First-principles data

(110)-oriented Ag3Al7 surface (space group C2/m, #12), 11.5 Å thick film by HSEsol => theoretical energy band gap 0.00 eV